r²SCAN predicts that BiPtBaO6 (P312) has a lattice constant a of 5.447 Å and a unit-cell edge length c of 5.763 Å.

HSE12 predicts that a neutral Zr vacancy (next to 4 Hf and 8 Zr) in HfZr6In (P4/mmm) (32-atom cell) has a N(E) within ~0.4 eV of E_F of 0.808 states/eV per atom.

r2SCAN+SOC predicts that LaPtGe2 (Cmcm) has a N(E) within ~0.4 eV of E_F of 0.353 states/eV per atom.

r²SCAN predicts that Mg on the In site (Mg(In)) (4-fold site) in In7Ni3 (Im-3m) (on 1 of 28 sublattice sites) has a lattice constant a of 9.173 Å, an average distance from the impurity site to the 4 nearest atoms of 2.685 Å and a change in average atomic volume of -0.277 %.

PBEsol predicts that ordered Ta0.5Nb0.5Cr2 (I-4m2) has a N(E) within ~0.4 eV of E_F of 1.091 states/eV per atom and a TaCr2–NbCr2 mixing energy (Fd-3m endmembers as reference) of -0.162 meV atom⁻¹.

HSE06 predicts that AuAgNa2Te2 (P-6m2) has a N(E) within ~0.2 eV of E_F of 0.017 states/eV per atom.

PET-MAD-S 1.6 (machine-learned potential) predicts that the (10-10) BiCs2F6 surface (P-3m1) (22.4 Å thick layer) has a surface energy γ of 0.20 J m-2.

HISS predicts that MgCaGe (P4/nmm) has a calculated largest eigenvalue gap in the neighborhood of the Fermi level of 0.730 eV and a calculated HOMO-LUMO gap of 0.730 eV.

r²SCAN gives the (0001) surface of Ag2Cu3 (R-3m) (10.7 Å film) a N(E) within ~0.2 eV of E_F of 0.280 states/eV per atom.

r²SCAN gives a neutral Nb vacancy in Nb3Ni (Pm-3n) (32-atom cell) a mean outward NN displacement Δr around the defect of -0.013 Å and a greatest distance moved by any host atom of 0.150 Å.

r2SCAN+rVV10 gives a neutral H interstitial (H(i)) in PdTe (R-3m) (28-atom cell, Te-rich growth conditions) an energy of formation of 1.14 eV.

PBEsol predicts that Cd2BaCs2O4 (C2/m) has a bulk modulus of 43 GPa.

r²SCAN predicts that the (110) CoRh surface (I4_1/amd) (7.7 Å thick layer) has a N(E) within ~0.2 eV of E_F of 0.894 states/eV per atom, a spin polarisation near the Fermi level of -57.86 % and a maximum local spin moment of 2.291 Bohr magnetons.

r2SCAN+SOC predicts that P on the B site (P(B)) in ZnPt9La3B2 (P-3m1) (on 1 of 4 sublattice sites) has a N(E) within ~0.4 eV of E_F of 0.284 states/eV per atom.

r²SCAN gives MgPb4Se5 (C2/m) an average electron effective mass of 0.22 m_0.

SevenNet-0 (machine-learned potential) predicts that Gd substituting for Nb (12-fold site) in Nb5Se4 (I4/m) (1 in 15) has a substitutional energy of 0.99 eV.